Calculated properties

MnC6N6H8O2 (C2/m), Vac(H)^0 (site 3 of 3), 46-atom cell, from the pure elements by r2SCAN+rVV10 => formation energy 2.04 eV
MoW4Nb (P3m1), Vac(W)^0 (next to 8 W), 36-atom cell, from the pure elements by PET-OMat-S (machine-learned potential) => formation energy 4.18 eV
Ge2Si3C3 (Pm), Vac(Ge)^0 (site 1 of 2), 32-atom cell, from the pure elements by r2SCAN+SOC (remark: doubtful: it includes the strain energy of another functional's geometry) => formation energy -0.42 eV
MnCrWNb (F-43m), Vac(W)^0, 32-atom cell, from the pure elements by r2SCAN+rVV10 (remark: doubtful: it includes the strain energy of another functional's geometry) => formation energy 4.11 eV